{"formula": "YIn", "sg": "#62", "xc": "r²SCAN", "absorption of a small sphere in water (400 to 700 nm) [μm²/μm³]": 17, "absorption of a small sphere in water (700 to 1350 nm) [μm²/μm³]": 4.8}